According to MACE-MPA-0 (machine-learned potential), the (11-20) surface plane of GaAl3N3P (P3m1) (8.2-Å-thick slab) has a surface energy per unit area of 1.06 J m-2.

At the PBEsol level, the (111) surface plane of Mo (Im-3m) (8.1-Å-thick slab) shows an average distance from each atom to its closest neighbor of 2.557 Å, a film thickness measured between the outermost atomic centers of 6.693 Å and a shortest interatomic distance of 2.442 Å.